Calculated properties

When Pb4MgTe4Se (space group C2/m) is calculated with DFT (LDA), the harmonic average of the effective mass of holes over crystal directions is 0.121 m₀.

We ran DFT-r2SCAN on Ca2SrTe3 (space group P-3m1) and found that its harmonic average of the effective mass of holes over crystal directions is 0.360 m₀, its Voigt–Reuss–Hill shear modulus is 24.83 GPa, its Young's modulus (Voigt–Reuss–Hill average) is 61.28 GPa, its elastic stiffness coefficient c11 is 69.42 GPa and its elastic stiffness coefficient c12 is 19.98 GPa.

We ran MGGAC on Al3P2As (space group P3m1) and found that its harmonic average of the effective mass of holes over crystal directions is 0.394 m₀.

We ran r2SCAN+D3(BJ)-ATM on HgCdPdRb2Cl8 (space group Cm) (remark: doubtful) and found that its harmonic average of the effective mass of holes over crystal directions is 4.044 m₀.

We ran DFT-r2SCAN on SrBa2S3 (space group P-3m1) and found that its harmonic average of the effective mass of holes over crystal directions is 0.608 m₀, its Voigt–Reuss–Hill shear modulus is 28.26 GPa, its Young's modulus (Voigt–Reuss–Hill average) is 70.60 GPa, its elastic stiffness coefficient c11 is 81.51 GPa and its elastic stiffness coefficient c12 is 25.51 GPa.

When InZn2NO2 (space group Cmc21) is calculated with DFT-r2SCAN, the harmonic average of the effective mass of holes over crystal directions is 0.350 m₀.

When Li2Na4PSb (space group Amm2) is calculated with DFT-PBEsol, the harmonic average of the effective mass of holes over crystal directions is 0.608 m₀, the Voigt–Reuss–Hill shear modulus is 13.62 GPa, the Young's modulus (Voigt–Reuss–Hill average) is 34.11 GPa, the ν_VRH is 0.252 and the longitudinal sound speed in the polycrystalline material is 4.250 km/s.

When CaSrSb2O4Cl2 (space group Amm2) is calculated with DFT-r2SCAN, the harmonic average of the effective mass of holes over crystal directions is 2.411 m₀.

We ran DFT (LDA) on Cd5MgS4Te2 (space group P1) (remark: doubtful) and found that its harmonic average of the effective mass of holes over crystal directions is 0.594 m₀.

When Bi2K2O5 (space group P1) is calculated with DFT (LDA) (remark: doubtful), the harmonic average of the effective mass of holes over crystal directions is 3.490 m₀.

When Ca2SrBaAs2O (space group I4mm) is calculated with DFT-r2SCAN, the harmonic average of the effective mass of holes over crystal directions is 0.324 m₀.

When NbAuF6 (space group Fm-3m) is calculated with DFT-PBEsol (remark: doubtful), the harmonic average of the effective mass of holes over crystal directions is 1.711 m₀.

When Ge2NiCl6 (space group P-3) is calculated with MS1, the harmonic average of the effective mass of holes over crystal directions is 2.727 m₀ and the maximum local spin moment is 1.639 μB.

We ran DFT (LDA) on MgBeSi2As4 (space group I-4) and found that its harmonic average of the effective mass of holes over crystal directions is 0.252 m₀.

When HfCs2Cl4Br2 (space group I4/mmm) is calculated with r2SCAN+D3(BJ)-ATM (remark: doubtful), the harmonic average of the effective mass of holes over crystal directions is 1.481 m₀.

When Cu2TeI6 (space group R-3) is calculated with rVV10 (remark: doubtful), the harmonic average of the effective mass of holes over crystal directions is 0.483 m₀.

When BaGaAlSe4 (space group P4/nbm) is calculated with DFT (LDA) (remark: doubtful), the harmonic average of the effective mass of holes over crystal directions is 0.577 m₀.

We ran DFT-PBEsol on RbBaSb (space group P4/nmm) (remark: doubtful) and found that its harmonic average of the effective mass of holes over crystal directions is 1.117 m₀.

We ran DFT (LDA) on AlGaIn2O6 (space group P-6m2) and found that its harmonic average of the effective mass of holes over crystal directions is 1.792 m₀.

When ZrLi2Na2O4 (space group C2/m) is calculated with DFT (LDA) (remark: doubtful), the harmonic average of the effective mass of holes over crystal directions is 1.367 m₀.

We ran DFT-r2SCAN on Ba4SiGeO8 (space group Pmn21) (remark: doubtful) and found that its harmonic average of the effective mass of holes over crystal directions is 3.905 m₀.

When Ti3S5O (space group P31m) is calculated with rVV10, the harmonic average of the effective mass of holes over crystal directions is 0.404 m₀, the Voigt–Reuss–Hill shear modulus is 24.35 GPa, the Young's modulus (Voigt–Reuss–Hill average) is 61.08 GPa, the highest phonon frequency at q = 0 for the cell used in the calculation is 446.5 cm⁻¹ and the ν_VRH is 0.254.

When HgBe2MgTe4 (space group P-42m) is calculated with SCAN+rVV10, the harmonic average of the effective mass of holes over crystal directions is 0.225 m₀.

When Ga7NAs6 (space group I-4m2) is calculated with r2SCAN+SOC, the harmonic average of the effective mass of holes over crystal directions is 0.093 m₀.